{"compound": "NbV3Rh12", "space_group": "Im-3m", "method": "PET-MAD-S 1.6 (machine-learned potential)", "wavenumber of the lowest-lying optical phonon at the Brillouin zone centre (negative if imaginary) [cm^-1]": 96.85}
{"compound": "Mg4STe3", "space_group": "R3m", "method": "LDA", "wavenumber of the lowest-lying optical phonon at the Brillouin zone centre (negative if imaginary) [cm^-1]": 29.98}
{"compound": "sodium metagallate", "space_group": "P63/mmc", "method": "MACE-MPA-0 (machine-learned potential)", "wavenumber of the lowest-lying optical phonon at the Brillouin zone centre (negative if imaginary) [cm^-1]": -128.3}
{"compound": "Ga6PAs5", "space_group": "R3", "method": "PET-MAD-S 1.6 (machine-learned potential)", "wavenumber of the lowest-lying optical phonon at the Brillouin zone centre (negative if imaginary) [cm^-1]": 66.18}
{"compound": "Zr4TiC2Se", "space_group": "P-6m2", "method": "PBEsol", "wavenumber of the lowest-lying optical phonon at the Brillouin zone centre (negative if imaginary) [cm^-1]": 82.10}
{"compound": "TaZnPd6", "space_group": "P-6m2", "method": "PET-OMat-S (machine-learned potential)", "wavenumber of the lowest-lying optical phonon at the Brillouin zone centre (negative if imaginary) [cm^-1]": 26.24}
{"compound": "SbAlPAs", "space_group": "Pmm2", "method": "MACE-MPA-0 (machine-learned potential)", "wavenumber of the lowest-lying optical phonon at the Brillouin zone centre (negative if imaginary) [cm^-1]": -43.89}
{"compound": "rutile magnesium difluoride", "space_group": "P42/mnm", "system": "-1% biaxial strain in the (001) plane", "method": "r²SCAN", "wavenumber of the lowest-lying optical phonon at the Brillouin zone centre (negative if imaginary) [cm^-1]": 76.95}
{"compound": "TiCrIr6", "space_group": "P4/mmm", "method": "LDA", "wavenumber of the lowest-lying optical phonon at the Brillouin zone centre (negative if imaginary) [cm^-1]": 106.9}
{"compound": "Ti3Au5", "space_group": "P4/mmm", "method": "PET-OMat-S (machine-learned potential)", "wavenumber of the lowest-lying optical phonon at the Brillouin zone centre (negative if imaginary) [cm^-1]": 41.40}
{"compound": "Sc4SSe5", "space_group": "C2/m", "method": "PET-OMAD-S (machine-learned potential)", "wavenumber of the lowest-lying optical phonon at the Brillouin zone centre (negative if imaginary) [cm^-1]": 62.57}
{"compound": "BaGa2Se2Te2", "space_group": "Cccm", "method": "PET-OMAD-S (machine-learned potential)", "wavenumber of the lowest-lying optical phonon at the Brillouin zone centre (negative if imaginary) [cm^-1]": 29.06}
{"compound": "Sr2SiCN4", "space_group": "C2/m", "system": "-1.6% biaxial strain in the (001) plane", "method": "PBEsol", "wavenumber of the lowest-lying optical phonon at the Brillouin zone centre (negative if imaginary) [cm^-1]": 98.27, "⟨ε_∞⟩": 3.975, "n_∞ (orientational average)": 1.994}
{"compound": "Ta3Mn8Mg", "space_group": "P3m1", "method": "MACE-MPA-0 (machine-learned potential)", "wavenumber of the lowest-lying optical phonon at the Brillouin zone centre (negative if imaginary) [cm^-1]": 60.52}
{"compound": "Ga2BN3", "space_group": "Imm2", "system": "at 10 GPa", "method": "PBEsol", "wavenumber of the lowest-lying optical phonon at the Brillouin zone centre (negative if imaginary) [cm^-1]": 178.1}
{"compound": "Pt3PdIn2", "space_group": "P4/mmm", "method": "PBEsol", "wavenumber of the lowest-lying optical phonon at the Brillouin zone centre (negative if imaginary) [cm^-1]": 49.25}
{"compound": "ZrNbSi", "space_group": "P-62m", "method": "HSE06", "wavenumber of the lowest-lying optical phonon at the Brillouin zone centre (negative if imaginary) [cm^-1]": -258.6}
{"compound": "ErRu2GaC", "space_group": "Cmcm", "method": "PET-OMat-S (machine-learned potential)", "wavenumber of the lowest-lying optical phonon at the Brillouin zone centre (negative if imaginary) [cm^-1]": 76.36}
{"compound": "Lu5Se4O", "space_group": "I4/mmm", "method": "PBEsol", "wavenumber of the lowest-lying optical phonon at the Brillouin zone centre (negative if imaginary) [cm^-1]": 36.20}
{"compound": "Co2In3", "space_group": "P-3m1", "method": "PET-OMat-S (machine-learned potential)", "wavenumber of the lowest-lying optical phonon at the Brillouin zone centre (negative if imaginary) [cm^-1]": 107.0}
{"compound": "elemental ruthenium", "method": "LDA", "wavenumber of the lowest-lying optical phonon at the Brillouin zone centre (negative if imaginary) [cm^-1]": 204.1}
{"compound": "SrV2O6", "space_group": "P-31m", "method": "MACE-MPA-0 (machine-learned potential)", "wavenumber of the lowest-lying optical phonon at the Brillouin zone centre (negative if imaginary) [cm^-1]": -184.0}
{"compound": "Hf2ZrN", "space_group": "Cmmm", "method": "HSE06", "wavenumber of the lowest-lying optical phonon at the Brillouin zone centre (negative if imaginary) [cm^-1]": 114.7}
{"compound": "PbGe7", "space_group": "P-4m2", "method": "PET-OMat-S (machine-learned potential)", "wavenumber of the lowest-lying optical phonon at the Brillouin zone centre (negative if imaginary) [cm^-1]": 38.47}